DFT results

We ran PBE0-D3(BJ)/SMD//B3LYP-D4 on the reaction of H2F3⁻(aq) with the low-k SiOCH model cluster Si(OSiH3)2(CH3)-OSiH3 that cleaves the Si–O bond (associative pathway, 3 additional explicit waters, etchant concentration 1 mol/L) (remark: this method missed its lab check; in ωB97M-V/SMD it lies below a neighboring minimum, so is no barrier from that side) and found that its ΔG(separated reactants → TS2) for Si–O bond cleavage with 2 transfers of H at 25 °C is 65.1 kJ mol⁻¹. When the aqueous-phase reaction of the F⁻ ion with the hydrogen-terminated Si10 cage that cleaves the SiHF-Si bond at an edge site representing the (100) surface (associative pathway, 3 additional explicit waters, etchant concentration 1 mol/L) is calculated with ωB97M-V/C-PCM//B3LYP-D4 (remark: this method missed its lab check; no saddle was found, so a constrained structure stands in for it), the ΔG‡ of TS2 (Si–Si scission, 25 °C) measured from the separated reactants is 33.5 kJ mol⁻¹. We ran LC-ωPBE-D3(BJ)/SMD//B3LYP-D4 on the aqueous cleavage of the Si-B bond of SiH2(OH)-BH3⁻ (a cluster model of boron-doped silicon) by HF (adduct-free direct pathway, 1 M etchant, 3 added explicit waters) (remark: this method missed its lab check; no saddle was found, so a constrained structure stands in for it) and found that its Gibbs energy of the second transition state relative to the separated reactants (Si-F forms and Si-B breaks, 25 °C) is 47.1 kJ/mol. We ran PBE0-D3(BJ)/SMD//B3LYP-D4 on the aqueous cleavage of the In-Sb bond of In(OH)2(H2O)-SbH2 (a cluster model of InSb) by water (3 further explicit waters, in pure water, hydrolysis) (remark: this method missed its lab check; no saddle was found, so a constrained structure stands in for it; includes the metal's uptake of water; the metal may hold too few waters) and found that its ΔG_TS2 relative to the free reactants (In-Sb breaking, T = 25 °C) is 73.3 kJ mol⁻¹. When aqueous Si–O hydrolysis (cluster: Si(OSiH3)2F-OSiH3, model for: SiO2, reagent: H2O, assisting species: NH3) (associative pathway, 3 additional explicit waters, etchant concentration 1 mol/L) is calculated with PBE0-D3(BJ)/SMD//B3LYP-D4 (remark: this method missed its lab check; in ωB97M-V/SMD it lies below a neighboring minimum, so is no barrier from that side), the G(TS2, 2 H transfers) − G(separated reactants) at 25 °C is 47.8 kJ mol⁻¹ and the relative Gibbs energy of TS3 (Si-O scission and H transfer, 25 °C, separated reactants = 0) is 53.3 kJ mol⁻¹. When the aqueous cleavage of the Si-O bond of Si-OH at a corner of the cube Si8O12, whose other corners bear H (a cluster model of SiO2) by HF with H3O⁺ (3 further explicit waters, etchant at 1 mol/L, its parts already together, associative path) is calculated with PBE0-D3(BJ)/SMD//B3LYP-D4 (remark: this method missed its lab check; in ωB97M-V/SMD it lies below a neighboring minimum, so is no barrier from that side), the relative Gibbs energy of TS2 (hydrogen transfer, 25 °C, separated reactants as zero) is 44.9 kJ mol⁻¹. When aqueous Si–O hydrolysis (cluster: Si(OH)2F-OSiH3, model for: SiO2, reagent: H2O, assisting species: HF) (associative pathway, 3 additional explicit waters, etchant concentration 1 mol/L) is calculated with ωB97M-V/SMD//B3LYP-D4 (remark: this method missed its lab check; in ωB97M-V/SMD it lies below a neighboring minimum, so is no barrier from that side), the relative Gibbs energy of TS2 (hydrogen transfer, 25 °C, separated reactants as zero) is 57.7 kJ mol⁻¹. When F⁻ attack on a GeH(SiH3)F-SiH3 cluster representing SiGe with Ge–Si bond rupture in aqueous medium (associative pathway, 3 additional explicit waters, etchant concentration 1 mol/L) is calculated with ωB97M-V/C-PCM//B3LYP-D4 (remark: this method missed its lab check; no saddle was found, so a constrained structure stands in for it), the Gibbs energy of the second transition state relative to the separated reactants (Ge-O forms and Ge-Si breaks, 25 °C) is 136.2 kJ/mol. We ran ωB97M-V/C-PCM//B3LYP-D4 on the silicon nitride wet-etch step in which aqueous HF with HCl breaks the Si-N bond of the model cluster Si(NH2)2(OH)-NHSiH3 (associative mechanism, 3 additional explicit waters, preformed etchant complex at 1 mol/L) (remark: this method missed its lab check; the vibrations don't confirm a saddle) and found that its G(TS2) − ΣG(isolated reactants) for the Si–O bond-forming step at 25 °C is -91.5 kJ mol⁻¹. We ran ωB97M-V/C-PCM//B3LYP-D4 on aqueous Si–N cleavage of the Si(NHSiH3)3-NH2 cluster model of SiN_x with water as the reactant and HF as the promoter (associative pathway, 3 additional explicit waters, etchant concentration 1 mol/L) (remark: this method missed its lab check; in ωB97M-V/SMD it lies below a neighboring minimum, so is no barrier from that side) and found that its ΔG_TS2 relative to the free reactants (Si-N breaking, T = 25 °C) is 12.6 kJ mol⁻¹. When the aqueous cleavage of the Si-N bond of Si(OH)3-NHSiH3 (a cluster model of silicon nitride) by water (helped by H2PO4⁻) (3 further explicit waters, etchant at 1 mol/L, associative path) is calculated with PBE0-D3(BJ)/SMD//B3LYP-D4 (remark: this method missed its lab check; in ωB97M-V/SMD it lies below a neighboring minimum, so is no barrier from that side), the relative Gibbs energy of TS2 (hydrogen transfer, 25 °C, separated reactants as zero) is 27.6 kJ mol⁻¹. When the aqueous cleavage of the Si-O bond of Si(C3H7)(OH)2-OSiH3 (a cluster model of a low-k film or a silane's monolayer) by HF (associative pathway, 3 additional explicit waters, etchant concentration 1 mol/L) is calculated with LC-ωPBE-D3(BJ)/SMD//B3LYP-D4 (remark: this method missed its lab check; in ωB97M-V/SMD it lies below a neighboring minimum, so is no barrier from that side), the relative Gibbs energy of TS2 (hydrogen transfer, 25 °C, separated reactants as zero) is 52.4 kJ mol⁻¹ and the Gibbs energy ΔG of the Si–O bond-breaking transition state TS3 at 25 °C referenced to infinitely separated reactants is 52.0 kJ mol⁻¹. When H3PO4-assisted hydrolysis of the Si–N bond in the silicon oxynitride cluster model Si(OSiH3)2(OH)-NHSiH3 in aqueous solution (associative pathway, 3 additional explicit waters, etchant concentration 1 mol/L) is calculated with ωB97M-V/C-PCM//B3LYP-D4 (remark: this method missed its lab check; in ωB97M-V/SMD it lies below a neighboring minimum, so is no barrier from that side), the relative Gibbs energy of TS2 (hydrogen transfer, 25 °C, separated reactants as zero) is 35.5 kJ mol⁻¹ and the Gibbs energy ΔG of the Si–N bond-breaking transition state TS3 at 25 °C referenced to infinitely separated reactants is 36.7 kJ mol⁻¹. When the hydrolysis of the Si–F bond of SiH3-F in water (pure water, 3 explicit water molecules added, via the associative pathway) is calculated with ωB97M-V/C-PCM//B3LYP-D4 (remark: this method missed its lab check; in ωB97M-V/SMD it lies below a neighboring minimum, so is no barrier from that side), the G(TS2, 2 H transfers) − G(separated reactants) at 25 °C is 70.0 kJ mol⁻¹ and the G_rel of TS3 (breaking Si···F bond, 2 H transfers, zero at separated reactants, 25 °C) is 71.5 kJ mol⁻¹. When the aqueous cleavage of the Si-O bond of SiF3-OSi(OH)3 (a cluster model of SiO2) by HCl (3 further explicit waters, etchant at 1 mol/L, its parts already together, associative path) is calculated with r2SCAN-D4/SMD//B3LYP-D4 (remark: this method missed its lab check; in ωB97M-V/SMD it lies below a neighboring minimum, so is no barrier from that side), the relative Gibbs energy of TS2 (hydrogen transfer, 25 °C, separated reactants as zero) is 50.9 kJ mol⁻¹. We ran LC-ωPBE-D3(BJ)/SMD//B3LYP-D4 on Si(OSiH3)2(CH3)–OSiH3 + HF (aqueous Si–O cleavage, low-k organosilicate cluster model) (associative pathway, 3 additional explicit waters, etchant concentration 1 mol/L) (remark: this method missed its lab check; in ωB97M-V/SMD it lies below a neighboring minimum, so is no barrier from that side) and found that its free energy of the second transition state (Si–O bond breaking and hydrogen transfer) with respect to the isolated reactants at 25 °C is 64.4 kJ mol⁻¹. We ran PBE0-D3(BJ)/SMD//B3LYP-D4 on aqueous Si–Ge hydrolysis (cluster: Si(GeH3)(OH)2-GeH3, model for: SiGe, reagent: H2O, assisting species: HF) (adduct-free direct pathway, 1 M etchant, 3 added explicit waters) (remark: this method missed its lab check; in ωB97M-V/SMD it lies below a neighboring minimum, so is no barrier from that side) and found that its G(TS2, 2 H transfers) − G(separated reactants) at 25 °C is 64.5 kJ mol⁻¹. We ran ωB97M-V/C-PCM//B3LYP-D4 on the aqueous cleavage of the Si-N bond of Si(OH)3-NH2 (a cluster model of silicon nitride) by acid hydrolysis with H3O⁺ (4 further explicit waters, etchant at 1 mol/L, associative path) (remark: this method missed its lab check; in ωB97M-V/SMD it lies below a neighboring minimum, so is no barrier from that side) and found that its relative Gibbs energy of TS2 (hydrogen transfer, 25 °C, separated reactants as zero) is -13.6 kJ mol⁻¹. We ran ωB97M-V/C-PCM//B3LYP-D4 on HCl-induced B–O bond rupture in aqueous solution for the borosilicate glass model B(OH)2-OSi(OH)3 (associative mechanism, 3 additional explicit waters, preformed etchant complex at 1 mol/L) (remark: this method missed its lab check; in ωB97M-V/SMD it lies below a neighboring minimum, so is no barrier from that side) and found that its relative Gibbs energy of TS2 (hydrogen transfer, 25 °C, separated reactants as zero) is 74.7 kJ mol⁻¹. When the aqueous cleavage of the Si-Si bond of SiH2F-SiH3 (a cluster model of silicon) by water (3 further explicit waters, in pure water, associative path) is calculated with ωB97M-V/SMD//B3LYP-D4 (remark: this method missed its lab check; the vibrations don't confirm a saddle), the ΔG‡ of TS2 (Si–Si scission, 25 °C) measured from the separated reactants is 91.8 kJ mol⁻¹. When the aqueous etch step in which acid hydrolysis with H3O⁺ breaks the Si-N bond of Si(NH2)2-NH in silicon nitride modeled as the ring cluster Si(NH2)2NH(SiH2NH) (associative pathway, 3 additional explicit waters, etchant concentration 1 mol/L) is calculated with ωB97M-V/C-PCM//B3LYP-D4 (remark: this method missed its lab check; in ωB97M-V/SMD it lies below a neighboring minimum, so is no barrier from that side), the relative Gibbs energy of TS2 (hydrogen transfer, 25 °C, separated reactants as zero) is -6.7 kJ mol⁻¹ and the Gibbs free energy of TS3 (2 H transfers) relative to the separated reactants at 25 °C is -13.3 kJ mol⁻¹. We ran r2SCAN-D4/SMD//B3LYP-D4 on the aqueous cleavage of the Sn-O bond of Sn(CH3)(OH)2-OSn(OH)2CH3 (a cluster model of a tin-oxo resist) by HBr (3 further explicit waters, etchant at 1 mol/L, its parts already together, a path on which the metal first binds the new group) (remark: this method missed its lab check; no saddle was found, so a constrained structure stands in for it; includes the metal's uptake of water; the metal may hold too few waters; forms with a further bridge, which can be much lower, were left out) and found that its ΔG_TS2 relative to the free reactants (Sn-O breaking, T = 25 °C) is -19.9 kJ mol⁻¹. We ran ωB97M-V/SMD//B3LYP-D4 on the reaction of the OH⁻ anion with Si(NH2)3–NHCH3 (model compound for SiCN) that cleaves the Si–N linkage in water (associative pathway, 3 additional explicit waters, etchant concentration 1 mol/L) (remark: this method missed its lab check; in ωB97M-V/SMD it lies below a neighboring minimum, so is no barrier from that side) and found that its relative Gibbs energy of TS2 (hydrogen transfer, 25 °C, separated reactants as zero) is 44.4 kJ mol⁻¹ and its Gibbs energy ΔG of the Si–N bond-breaking transition state TS3 at 25 °C referenced to infinitely separated reactants is 18.7 kJ mol⁻¹. When the aqueous cleavage of the Si-Si bond of Si(SiH3)F2-SiH3 (a cluster model of silicon) by F⁻ (3 further explicit waters, etchant at 1 mol/L, associative path) is calculated with ωB97M-V/SMD//B3LYP-D4 (remark: this method missed its lab check; no saddle was found, so a constrained structure stands in for it), the ΔG‡ of TS2 (Si–Si scission, 25 °C) measured from the separated reactants is 42.7 kJ mol⁻¹.